compound & system & method & remark & base-10 logarithm of the equilibrium fractional coverage of the intact adsorbate at 250 °C, without reactions \\
\hline
a-SiO2 with a surface OH coverage of 4.1 per nm² & trimethylgallium adsorbed, 1.45 nm² cell, gas at 10 Pa & transition-state theory on rev-vdW-DF2//r2SCAN+rVV10 & not checked against measurements; one patch of a glass that a learned potential made; the slab has a lower form & -9.2 \\
bare W(110) & HfCl4 adsorbed on a full inhibitor layer of butanoic acid (bound by nPrCOOH → C4H7O* + O* + ½ H2; 4.0 per nm²), 1.48 nm² cell, gas at 10 Pa & transition-state theory on rev-vdW-DF2//r2SCAN+rVV10 & not checked against measurements; with estimated vibrations & -6.0 \\